{"compound": "monoclinic InGaZnO4 (IGZO)", "space_group": "P2/m, no. 10", "system": "Sb_Ga, 0 charge state, Ga and Zn arranged in ordered rows", "method": "r²SCAN", "remark": "such values missed their lab check, which had only other elements", "initial-state Zn 2p binding-energy shift from the perfect crystal (mean over 2 atoms 3.1 Å from the defect's centre) [eV]": 0.08, "initial-state Zn 2p binding-energy shift from the perfect crystal (mean over 2 atoms 3.2 Å from the defect's centre) [eV]": -0.01, "initial-state Ga 2p binding-energy shift from the perfect crystal (one atom 3.3 Å from the defect's centre) [eV]": 0.22, "initial-state Ga 2p binding-energy shift from the perfect crystal (mean over 2 atoms 3.5 Å from the defect's centre) [eV]": -0.12, "initial-state Zn 2p binding-energy shift from the perfect crystal (mean over 2 atoms 3.5 Å from the defect's centre) [eV]": 0.18}
{"compound": "wurtzite ZnO", "space_group": "P63mc", "system": "In on Zn's site next to Na on Zn's site, charge 0", "method": "r²SCAN", "remark": "such values missed their lab check, which had only other elements", "initial-state Zn 2p binding-energy shift from the perfect crystal (one atom 2.9 Å from the defect's centre) [eV]": 0.00, "initial-state Zn 2p binding-energy shift from the perfect crystal (one atom 3.9 Å from the defect's centre) [eV]": -0.05, "initial-state Zn 2p binding-energy shift from the perfect crystal (mean over 2 atoms 4.3 Å from the defect's centre) [eV]": -0.21, "initial-state Zn 2p binding-energy shift from the perfect crystal (mean over 2 atoms 4.6 Å from the defect's centre) [eV]": -0.20}